V2In (I4/mmm), under uniaxial strain of +1.5% in the [001] direction by GGA-PBEsol → resistivity times mean free path, ρλ (along c) 50.13 10⁻¹⁶ Ω m², energy relative to the unstrained cell 1.825 meV/atom, uniaxial stress, positive in tension 2.421 GPa
Cd5Cu (P-3m1), at the lattice parameters of Ag5Cu by GGA-PBEsol → resistivity times mean free path, ρλ (along c) 11.67 10⁻¹⁶ Ω m²
Y2InS (R-3m) by r²SCAN → resistivity times mean free path, ρλ (along c) 23.92 10⁻¹⁶ Ω m²
CaPt2BP (I4mm) by r²SCAN → resistivity times mean free path, ρλ (along c) 14.11 10⁻¹⁶ Ω m²
LaAuZn2Sn (I4mm), at the lattice parameters of SrAuZn2Sn by GGA-PBEsol → resistivity times mean free path, ρλ (along c) 15.98 10⁻¹⁶ Ω m²
MgScSn2 (P4/mmm) by r²SCAN → resistivity times mean free path, ρλ (along c) 13.08 10⁻¹⁶ Ω m²
MgAgCu (P4/nmm) by GGA-PBEsol (remark: doubtful: it relaxed to a cell whose proportions differ from the given one's by over 8%) → resistivity times mean free path, ρλ (along c) 10.01 10⁻¹⁶ Ω m²
AuIn2Cu2Sb (R-3m) by r²SCAN → resistivity times mean free path, ρλ (along c) 12.44 10⁻¹⁶ Ω m²
BaPdNiGa (R3m) by r²SCAN → resistivity times mean free path, ρλ (along c) 54.54 10⁻¹⁶ Ω m²
Cu3In2 (P-3m1) by r²SCAN → resistivity times mean free path, ρλ (along c) 14.26 10⁻¹⁶ Ω m²
TiPtZn (P4mm) by r²SCAN → resistivity times mean free path, ρλ (along c) 16.13 10⁻¹⁶ Ω m²
ZrSe (P63/mmc) by r²SCAN → resistivity times mean free path, ρλ (along c) 23.30 10⁻¹⁶ Ω m², energy relative to the P-6m2 structure 103.4 meV/atom
SrMgSi4 (P6/mmm) by r²SCAN → resistivity times mean free path, ρλ (along c) 21.37 10⁻¹⁶ Ω m²
LaYPd2Ga2 (P-3m1) by r²SCAN → resistivity times mean free path, ρλ (along c) 12.07 10⁻¹⁶ Ω m²
YZn2Ge2 (P-3m1) by r²SCAN → resistivity times mean free path, ρλ (along c) 13.30 10⁻¹⁶ Ω m²
Mg4CuGa (I422) by GGA-PBEsol → resistivity times mean free path, ρλ (along c) 11.01 10⁻¹⁶ Ω m²
Pd2Au2Zn (I4/mmm) by r²SCAN → resistivity times mean free path, ρλ (along c) 11.79 10⁻¹⁶ Ω m²
MgAgZn (I4mm) by r²SCAN (remark: doubtful) → resistivity times mean free path, ρλ (along c) 12.51 10⁻¹⁶ Ω m²
LaRh2SiAs (I4mm) by r²SCAN → resistivity times mean free path, ρλ (along c) 13.36 10⁻¹⁶ Ω m²
Sr2CaLaIr (P4/mmm) by r²SCAN → resistivity times mean free path, ρλ (along c) 30.72 10⁻¹⁶ Ω m²
TiWAl (P63/mmc) by r²SCAN → resistivity times mean free path, ρλ (along c) 19.46 10⁻¹⁶ Ω m²
CaZr2Ag2 (I4/mmm), on the lattice of CaZr2Pt2 by r²SCAN → resistivity times mean free path, ρλ (along c) 10.38 10⁻¹⁶ Ω m²
MgLaRhGe2 (I-4m2) by GGA-PBEsol → resistivity times mean free path, ρλ (along c) 20.23 10⁻¹⁶ Ω m², Poisson's ratio (Hill average) 0.269, longitudinal speed of sound in a polycrystal 5.001 km/s, transverse speed of sound in a polycrystal 2.812 km/s, elastic Debye temperature 347.3 K
MgSn (P-6m2), at the lattice parameters of InSn by GGA-PBEsol → resistivity times mean free path, ρλ (along c) 6.998 10⁻¹⁶ Ω m²
ScNiGe (P63mc), at the lattice parameters of ScNiSn by r²SCAN → resistivity times mean free path, ρλ (along c) 9.393 10⁻¹⁶ Ω m²
YCuIn3 (I4mm) by r²SCAN → resistivity times mean free path, ρλ (along c) 56.36 10⁻¹⁶ Ω m²
Zr2WC2 (R3m), at the lattice parameters of Ti2WC2 by r²SCAN → resistivity times mean free path, ρλ (along c) 21.88 10⁻¹⁶ Ω m²
CaTiB4 (P6/mmm) by r²SCAN → resistivity times mean free path, ρλ (along c) 18.74 10⁻¹⁶ Ω m²
Cu4Si (I-42m) by r²SCAN → resistivity times mean free path, ρλ (along c) 21.39 10⁻¹⁶ Ω m²
HfZr3Zn2 (P4mm) by GGA-PBEsol → resistivity times mean free path, ρλ (along c) 16.54 10⁻¹⁶ Ω m²
IrNiCuAl3 (P4mm) by GGA-PBEsol (remark: doubtful) → resistivity times mean free path, ρλ (along c) 36.27 10⁻¹⁶ Ω m²
Si2CGe (P3m1), +2.4% (0001) biaxial strain by r²SCAN → resistivity times mean free path, ρλ (along c) 93.31 10⁻¹⁶ Ω m², energy relative to the unstrained cell 12.30 meV/atom, mean in-plane stress, positive in tension 5.417 GPa, mean Fermi velocity 3.718 10⁵ m/s